At the Ziman's formula (on r2SCAN's electron-phonon coupling, with PBEsol's spin-orbit correction) level, KHf4S8 [R-3m] shows a temperature coefficient of the phonon-limited resistivity at room temperature (r2SCAN, with any spin-orbit correction) of 0.374 % per K.

At the Ziman's formula (on r2SCAN's electron-phonon coupling, with PBEsol's spin-orbit correction) level, B2 Mo1 Ta2 [P4/mbm] shows a temperature coefficient of the phonon-limited resistivity at room temperature (r2SCAN, with any spin-orbit correction) of 0.418 % per K.